Computed values

GGA-PBEsol gives trigonal NiAl$_2$ (P$\bar{3}$m1, #164) (biaxial ε$_∥$ = +0.5%, (0001) plane) a mean density of states in a window of roughly ±0.2 eV centred on E$_F$ of 0.424 states/eV per atom, an E$_{strained}$ − E$_{unstrained}$ of 0.564 meV per atom and an average in-plane stress (tensile positive) of 1.246 GPa.
DFT-LDA gives a sheet of La2O2Bi2Se3S (remark: doubtful) an ionization potential (IP) of 5.4 eV.
GGA-PBE predicts that PbHgSe2 (P-6m2) (remark: doubtful) has a mean density of states in a window of roughly ±0.2 eV centred on E$_F$ of 0.166 states/eV per atom.
PBEsol+D3(BJ) gives tetragonal Hg$_3$SiO$_5$ (P4/nmm, #129) (remark: doubtful: it includes the strain energy of another functional's geometry) a ΔE$_f$ of -1.2 eV per atom.
SevenNet-0+D3(BJ) (machine-learned potential) predicts that rhombohedral ordered K$_{0.5}$Na$_{0.5}$F (R$\bar{3}$m, #166) has a ΔE$_f$ of -2.8 eV per atom.
HSE06@PBE gives AgAlPt₃O₈ (R3m, rhombohedral) a calculated band-gap energy of 2.7 eV.
r²SCAN gives orthorhombic ZrSiO$_4$ (Cmmm, #65) (at 3 gigapascals) a calculated direct gap E$_g$,dir of 2.002 eV.
GGA-PBEsol predicts that hexagonal Zr$_2$Mo$_2$C$_3$Si (P6$_3$mc, #186) (under uniaxial strain of +0.75% in the [1$\bar{1}$00] direction) has a mean density of states in a window of roughly ±0.4 eV centred on E$_F$ of 0.371 states/eV per atom, an E$_{strained}$ − E$_{unstrained}$ of 0.711 meV per atom and a σ$_{uniaxial}$ (tensile > 0) of 2.389 GPa.
DFT-LDA predicts that Mo₃ReS₅Se₃ (P3m1) (-0.8% (0001) biaxial strain) has a calculated band-gap energy of 0.0 eV.
DFT-LDA predicts that tetragonal GaBP$_2$ (P$\bar{4}$m2, #115) has a ΔE$_f$ of -0.2 eV per atom.
PBE+D3(BJ) gives monoclinic ZnSiO$_3$ (Cm, #8) (remark: doubtful) a hole eff. mass (directional harmonic avg.) of 1.459 mₑ.
HSE06@PBE gives orthorhombic ordered In$_{0.5}$Ga$_{0.5}$S$_{0.5}$Te$_{0.5}$ (Pmn2$_1$, #31) (under uniaxial strain of -3% in the [100] direction) (remark: doubtful) a calculated band-gap energy of 1.2 eV.
PBE+D3(BJ) predicts that hexagonal LiHg (P$\bar{6}$m2, #187) (remark: doubtful: it includes the strain energy of another functional's geometry) has a ΔE$_f$ of -0.3 eV per atom. Experiment gives LiHg (Pm-3m) a formation enthalpy of -20.8 kcal/mol.
SevenNet-l3i5 (machine-learned potential) predicts that Na₂ZnNbO₄ (P6̄m2, hexagonal) has a B$_0$ of 62 GPa.
GGA-PBEsol gives rhombohedral ordered K$_{0.5}$Li$_{0.5}$TaO$_3$ (R3, #146) an electron effective mass m* of 0.71 mₑ.
GGA-PBE gives monoclinic YInGa$_4$Al$_2$N$_8$ (Pm, #6) (under uniaxial strain of +2.4% in the [100] direction, other dimensions fixed) an electron effective mass m* of 0.18 mₑ.
PET-OMat-S (machine-learned potential) predicts that trigonal AlAgCu$_2$ (P$\bar{3}$m1, #164) has a Voigt–Reuss–Hill shear modulus of 33.87 GPa, a modulus of elasticity (Hill average) of 92.10 GPa, a single-crystal elastic constant C11 of 150.7 GPa, a single-crystal elastic constant C12 of 98.26 GPa, a single-crystal elastic constant C13 of 71.15 GPa and a single-crystal elastic constant C33 of 203.8 GPa.
GGA-PBEsol gives AgCuIn (Cm) a V/N of 16 Å³/atom.
SevenNet-0 (machine-learned potential) predicts that monoclinic Ge$_2$Sb$_2$Te$_5$ (Cm, #8) (under uniaxial strain of -1.2% in the [010] direction) has an E$_{strained}$ − E$_{unstrained}$ of 1.459 meV per atom and a σ$_{uniaxial}$ (tensile > 0) of -1.188 GPa.
vdW-DF-cx gives GeSnO3 (Pm-3m) a calculated direct gap E$_g$,dir of 2.428 eV.
GGA-PBEsol gives orthorhombic FeSb (Cmcm, #63) (biaxial ε$_∥$ = -2.4%, (001) plane) a mean density of states in a window of roughly ±0.4 eV centred on E$_F$ of 0.855 states/eV per atom, a maximum local spin moment of 1.304 Bohr magnetons and an average in-plane stress (tensile positive) of -5.559 GPa.
MACE-MPA-0 (machine-learned potential) predicts that SnSiC2 (P3m1) (-2.25% biaxial strain in the (0001) plane, other dimensions held) has a min. optical phonon freq. at Γ (imag. as negative) of 151.8 cm-1.
PBE+D3(BJ) gives TaW2MoSe8 (P3m1) a ΔE$_f$ of -0.6 eV per atom.
GGA-PBE gives γ-Y2Si2O7 (P21/c) a ΔE$_f$ of -3.2 eV per atom.